Computed values

interstitial H in the near-interface region of the SiO2/GaN(1-100) system, within amorphous SiO2, 3.5 Å off interface 2, attached to 1 O in charge state q = +1, to 1 Si in charge state q = -1; HISS (remark: one site in one model; a metastable level in HSE06; the same calculation in HSE06 missed its lab check); 0/-1 CTL relative to the GaN VBM 1.85 eV